First-principles data

We ran PBEsol on HfMoZr6O16 in I222 and found that its E_mix (ref. HfZr₃O₈ and MoZr₃O₈, both C222) is 3.267 meV per atom.